Computed values

## SrLi2SiO4 (space group I-42m), neutral Si antisite on the Li site (Si(Li)), periodic cell with 32 atoms
r2SCAN-L results
theoretical width of the largest electronic gap close to EF: 1.543 eV
theoretical occupied-unoccupied gap: 1.543 eV

## AlIn2PAs2 (space group P1), Zn substituting for Al (Zn(Al)) (next to 4 As), 1 out of 4
PBEsol+D3(BJ) results
theoretical width of the largest electronic gap close to EF: 0.411 eV
theoretical occupied-unoccupied gap: 0.000 eV